DFT results

Compound; Functional; Remark; log10(kd/s⁻¹) for desorption at 200 °C; log10(kd/s⁻¹) for desorption at 300 °C; log10(kd/s⁻¹) for desorption at 400 °C
BH2OC(CH3)(CHC(CH3)(O)) adsorbed on Ir(100); detailed balance with unit sticking on rev-vdW-DF2; "this method missed its lab check on binding energies; a bond is so stretched that an adsorbate may be little more than its pieces; a lower, chelated state may have been missed; some starts fell apart, so it may be short-lived"; -6.3; -1.8; 1.2
AlClF2 on the Al-terminated (10-11) surface of Ni2Al3; detailed balance with unit sticking on rev-vdW-DF2; this method missed its lab check on binding energies; -9.6; -5.0; -1.8
adsorbed P(CH3)3 on the Al/Cu-terminated (001) facet of the η2 phase of CuAl (lattice parameters a > c > b); detailed balance with unit sticking on RPBE//rev-vdW-DF2; the same calculation in rev-vdW-DF2 missed its lab check on binding energies; 10.6; 11.5; 12.1
CH2NCCH on the (101) face of Al/Cu-terminated θ-CuAl2; detailed balance with unit sticking on optB88-vdW//rev-vdW-DF2; the same calculation in rev-vdW-DF2 missed its lab check on binding energies; -8.6; -3.8; -0.5